r2SCAN with HSE06 band edges predicts that a promethium substitutional on lithium in orthorhombic Li6NBr3 (space group No. 73) (Wyckoff site 16f, x = 0.18, y = 0.14, z = 0.69) has a zero phonon line (hole capture at charge +1) of 2.25 eV, a relaxation energy (hole capture at charge +1) of 1.08 eV, a mean phonon energy (hole capture at charge +1) of 36 meV, a classical barrier to nonradiative capture (hole capture at charge +1) of 0.32 eV, an emission peak if radiative (hole capture at charge +1) of 1.18 eV and an emission width at 300 K (hole capture at charge +1) of 0.60 eV.

HSE06 predicts that the (11-20) surface of Ba6Ni5O15 (space group R32) (ending in 2 Ba over BaO2, from the bulk band edges) has an ionization energy of 3.82 eV.

r²SCAN predicts that the (111) surface plane of cubic PtFe3 (space group No. 225) (terminated by Fe over Pt) has a work function of 4.02 eV.

r²SCAN predicts that a dilute Ag solute in B2 RuAl (space group Pm-3m) (remark: it replaces Ru; with a chemical potential of -0.44 eV for the replaced atom) has a heat of solution from its element of 0.19 eV.

r²SCAN gives the (101) surface plane of tetragonal Ni3La4O10 (space group No. 139) (terminated by O over NiO, O and La and, on the other side, terminated by NiO over O, NiO, O and La) a mean surface energy of 1.38 J/m² and a mean tensile surface stress averaged over directions of 1.6 N/m.

r2SCAN with HSE06 band edges predicts that a hydrogen interstitial in triclinic ordered Ga1.5Al0.5O3 (space group No. 2) (under the most favorable growth conditions for the defect) has a formation energy with Fermi level at valence band top (charge +1) of -1.83 eV and a formation energy with Fermi level at valence band top (charge -1) of 6.47 eV.

r²SCAN predicts that the (110) surface plane of L12 Al3Ti (space group No. 221) (terminated by a half layer of Al over TiAl) has a tensile surface stress averaged over directions of 1.7 N/m.

r2SCAN+rVV10 gives the (101) surface plane of orthorhombic As2Se3 (space group No. 62) (terminated by Se over Se, from the bulk band edges) an ionization energy of 5.71 eV.

r2SCAN with HSE06 band edges predicts that a boron-site vacancy in monoclinic BiBaBS4 (space group No. 12) (under the most favorable growth conditions for the defect) has a formation energy with Fermi level at valence band top (charge +3) of -3.04 eV, a formation energy with Fermi level at valence band top (charge +2) of -2.01 eV, a formation energy with Fermi level at valence band top (charge +1) of -0.97 eV, a formation energy with Fermi level at valence band top (charge -1) of 2.32 eV, a formation energy with Fermi level at valence band top (charge -2) of 4.43 eV and a formation energy with Fermi level at valence band top (charge -3) of 5.90 eV.

DD-RSH-CAM predicts that a silver-site vacancy in hexagonal AgDy3GeS7 (space group No. 173) (remark: 4f levels left out) has a transition level above valence band (+1/0) of 0.40 eV, a transition level below conduction band (+1/0) of 2.76 eV, a transition level above valence band (0/-1) of 0.83 eV and a transition level below conduction band (0/-1) of 2.32 eV.

r²SCAN predicts that the (010) surface plane of double perovskite IrCoLa2O6 (terminated by 2 O over La) has a moment within spheres of topmost atoms (Co) of 2.54 μB and a moment within spheres of topmost atoms (Ir) of 0.37 μB.

r2SCAN+rVV10 with HSE06 band edges predicts that a hydrogen interstitial in half-Heusler BiPdLa (remark: further charges may be stable) has a transition level above valence band (+1/-1) of 0.08 eV and a transition level below conduction band (+1/-1) of 0.40 eV.

r2SCAN+rVV10 with HSE06 band edges predicts that a hafnium-site vacancy in monoclinic HfS3 (space group No. 11) has a unpaired electrons (charge -1) of 1 and a unpaired electrons (charge -2) of 0.00.

r²SCAN predicts that the (110) surface plane of cubic BaF2 (terminated by a half layer of BaF2 over BaF2, from the bulk band edges) has an ionization energy of 7.28 eV.

HSE06 predicts that the (001) surface plane of orthorhombic Pr3SbO7 (space group No. 63) (terminated by Pr2O3 over 2 O, from the bulk band edges) (remark: 4f levels left out) has an electron affinity of 0.56 eV.

r²SCAN predicts that a self-trapped hole in CaSnO3 (space group R-3) has a trapping energy of 0.66 eV, a level above valence band of 2.07 eV and a distortion energy of 1.41 eV.